At the HSE06+D3 level, ScAgTe2 (space group R3m) shows a V/N of 28.7 A^3/atom.